DFT results

Within transition-state theory on r2SCAN+rVV10, the reaction [C4H9O3P]H* + Hf(NMe2)4 → [C4H9O3P]Hf(NMe2)3* + HNMe2 (Hf(NMe2)4 = tetrakis(dimethylamido)hafnium) at a full inhibitor layer of butylphosphonic acid (bound by BuPO3H2 → PC4H10O3* + ½ H2; 4.8 per nm²) on clean (111) surface of platinum (10 Pa gas pressure, 1.67 nm² cell) (remark: not checked against measurements; an upper limit; with estimated vibrations) is found to have a log10 of the reaction probability per collision (250 °C) of 0.0.

The reaction N-H* + HfCl4 → N-HfCl3* + HCl at a full inhibitor layer of (3-aminopropyl)triethoxysilane (bound by APTES → SiC9H22NO3* + H*; 1.7 per nm²), less one molecule per cell, on amorphous Si3N4 with surface densities of 4.3 NH2 and 4.3 NH per nm² (10 Pa gas pressure, 1.16 nm² cell) was studied in transition-state theory on HSE06-D3(BJ)//r2SCAN+rVV10 (remark: not checked against measurements; an unconfirmed saddle; its edge-sharing tetrahedra may be unusually reactive; one patch of a glass that a learned potential made; the slab has a lower form; with estimated vibrations), where its Arrhenius activation energy of the reaction from the adsorbed state (250 °C) equals 0.72 eV, its log10 of the rate constant of the reaction from the adsorbed state in s⁻¹ (250 °C) equals 6.2, its log10 of the reverse rate constant in s⁻¹ (250 °C) equals 12.1 and its log10 of the reaction probability per collision (250 °C) equals 0.0.

Within transition-state theory on optB88-vdW//r2SCAN+rVV10, the reaction [C6H5N]H* + Al(iBu)3 → [C6H5N]Al(iBu)2* + isobutane (Al(iBu)3 = triisobutylaluminium) at a full inhibitor layer of aniline (bound by aniline → C6H6N* + ½ H2; 2.7 per nm²) on clean (110) surface of tungsten (10 Pa gas pressure, 1.48 nm² cell) (remark: not checked against measurements; with estimated vibrations) is found to have a Arrhenius activation energy of the reaction from the adsorbed state (250 °C) of 1.16 eV, a log10 of the rate constant of the reaction from the adsorbed state in s⁻¹ (250 °C) of 1.9, a log10 of the reverse rate constant in s⁻¹ (250 °C) of -3.5, a Arrhenius activation energy of desorption of the gaseous product (250 °C) of 0.77 eV, a log10 of the rate constant of desorption of the gaseous product in s⁻¹ (250 °C) of 8.9 and a log10 of the reaction probability per collision (250 °C) of -3.1.

Within transition-state theory on optB88-vdW//r2SCAN+rVV10, MoO2Cl2 adsorbed on a full inhibitor layer of butanethiol (bound by BuSH + OH* → C4H9S* + H2O; 3.0 per nm²) on m-ZrO2(-111) hydroxylated with 4.5 bridging OH nm⁻² (10 Pa gas pressure, 1.33 nm² cell) (remark: not checked against measurements; with estimated vibrations) is found to have a log10 of the equilibrium fractional coverage by the intact molecule, ignoring reactions (400 °C) of -0.2.